At the PBE level, Na$_{3}$AgTa$_{2}$Sb$_{2}$O$_{12}$ in R3 shows a ρ of 6.673 g/cc, an average nearest-neighbor distance of 2.077 Å, a lattice parameter along the a axis of 5.537 Å, a c lattice constant of 27.39 Å, a mean Ag–neighbor distance (3 nearest neighbors) of 2.399 Å and a mean Na–neighbor distance (3 nearest neighbors) of 2.398 Å.
According to PET-OMat-S (machine-learned potential), a (010) slab of Pb$_{6}$SSe$_{2}$Te$_{3}$ in C2/m (13.2 Å slab) has a surface energy per unit area of 0.2 J m-2.
According to PBEsol, a (100) slab of KCu$_{3}$S$_{2}$ in C2/m (6.6 Å slab) has an electron work function of 3.4 eV.
At the PBEsol level, a (010) slab of Ti$_{2}$PtNiSi$_{2}$ in P2$_{1}$/m (7.4 Å slab) shows an electron work function of 4.6 eV.
According to r2SCAN, L10 AgAu in P4/mmm (remark: doubtful: it includes the strain energy of another functional's geometry) has a ΔE$_{mix}$ vs. Fm$\bar{3}$m Ag and Fm$\bar{3}$m Au of -77.45 meV per atom.
At the PBEsol level, a (11$\bar{2}$0) slab of TaNbC in P3m1 (7.8 Å slab) shows an electron work function of 3.6 eV.
At the WC level, Si replacing N (Si$_{\mathrm{N}}$) in H$_{4}$NF phase I (1 in every 6 substituted) shows an energy of substitution of 7.0 eV.
At the PBEsol level, In replacing W (In$_{\mathrm{W}}$) (site 1 of 2) in MoWN$_{2}$ in P3m1 (1 in every 8 substituted) shows an energy of substitution of 3.4 eV.
At the r2SCAN level, Ti$_{4}$Al$_{3}$Si$_{4}$Ge in C2 shows an E$_{f}$ of -0.4 eV/atom.
According to PW91, a neutral Ti monovacancy (V$_{\mathrm{Ti}}$) (next to 4 C and 2 N) in Ti$_{2}$CN in P4/mmm (32-site supercell, all Δμ = 0 relative to the elemental phases) (remark: doubtful: it includes the strain energy of another functional's geometry) has a ΔE$_{f}$ of 6.3 eV.
At the PET-MAD-S 1.6 (machine-learned potential) level, a (11$\bar{2}$0) slab of AlB2-type ZrB$_{2}$ (4.7 Å slab) shows a surface energy per unit area of 3.4 J m-2.
According to WC, a (11$\bar{2}$0) slab of B$_{2}$NP in R3m (8.7 Å slab) has an ionization potential (IP) of 4.9 eV.